DFT results

cubic perovskite LaAlO<sub>3</sub>, under biaxial strain of +2.4% in the (001) plane / DFT-PBE (remark: doubtful) / hole conductivity effective mass (directional harmonic mean) 0.931 mₑ
cubic SnZrO<sub>3</sub> in #221 / DFT (LDA) / hole conductivity effective mass (directional harmonic mean) 0.369 mₑ / G<sub>Hill</sub> 80.09 GPa / Hill Young's modulus E<sub>H</sub> 209.4 GPa / elastic tensor component C<sub>11</sub> 354.7 GPa / elastic tensor component C<sub>12</sub> 94.15 GPa